At the r2SCAN meta-GGA level, neutral Ag_Al in AgAl4Co2Ni (space group Cmmm) (32 atoms/cell) shows a largest shift of a host atom of 0.219 Å.
At the DFT (PBEsol) level, neutral Ag_Se (3-fold site) in a sheet of AgBSe2 (32 atoms/cell) (remark: doubtful: a reported test of magnetic order or of stability may not show what is said of it) shows a largest shift of a host atom of 0.929 Å.
At the r2SCAN meta-GGA level, neutral V_S in Pd3S2Sb2 (space group I213) (28 atoms/cell) (remark: doubtful: the cells may differ in a second way, such as a distortion that only some of them made, so their differences needn't come from the stated change) shows a largest shift of a host atom of 0.663 Å.
At the r2SCAN meta-GGA level, a neutral C interstitial in Mg5Rh6Sn (space group C2/m) (36-atom cell) shows a largest shift of a host atom of 0.490 Å.
At the DFT (PBEsol) level, neutral C_i in C6Ta2WZr3 (space group P1) (36 atoms/cell) shows a largest shift of a host atom of 0.520 Å.
At the r2SCAN meta-GGA level, neutral O_i in GaMg14Nb (space group P-6m2) (32 atoms/cell) shows a largest shift of a host atom of 0.107 Å.
At the r2SCAN meta-GGA level, neutral O_i in Au12CrIn3 (space group P4/mmm) (32 atoms/cell) shows a largest shift of a host atom of 0.486 Å.
According to r2SCAN meta-GGA, neutral V_Al (site 2 of 3) in ordered In1.5Al1.5N2P (space group P1) (24 atoms/cell) has a largest shift of a host atom of 1.958 Å.